{"compound": "RhPt3", "space_group": "R-3m", "system": "(11-20) surface, 12.4 Å film", "method": "r2SCAN meta-GGA", "mean distance to the nearest neighbour [Å]": 2.665, "distance between the film's outermost nuclei [Å]": 10.82, "shortest distance between two atoms [Å]": 2.561}